{"compound": "Zr6B2CS3", "space_group": "#2", "system": "Cl(S) (site 1 of 2), 1 out of 9", "method": "r2SCAN", "length of lattice vector a [Å]": 3.503, "lattice constant b [Å]": 7.342, "c [Å]": 8.135, "average nearest-neighbor distance at the 6-coordinate dopant site [Å]": 2.798, "volumetric strain based on volume per atom [%]": 0.556}